compound; system; method; remark; mean energy of the minority-spin Nb d level in the conduction band (above the valence band edge) [eV]; bottom of the minority-spin Nb d level in the conduction band (above the valence band edge) [eV]; top of the minority-spin Nb d level in the conduction band (above the valence band edge) [eV]; occupation of the minority-spin Nb d state in the CB [%]; share on Nb of the minority-spin Nb d level in the conduction band [%]
P42/mnm SnO2 containing 8.6×10²⁰ Nb atoms/cm³ in place of 3.12% of the Sn atoms; periodic array of neutral dopants, at the undoped r2SCAN lattice, no spin-orbit coupling; r²SCAN; "not checked against measurements; its carriers are neither clearly free nor bound"; 3.98; 3.55; 4.26; 0.0; 66
heavily niobium-doped In2O3 (Ia-3) with 6.25% indium-site substitution (1.9×10²¹ cm⁻³); periodic array of neutral dopants, site beside 6 O, at the undoped r2SCAN lattice, site symmetry 2, no spin-orbit coupling; HSE06 on r²SCAN geometries; "not checked against measurements; another form is close in energy, and other methods may prefer it"; 5.69; 5.47; 5.97; 0.0; 51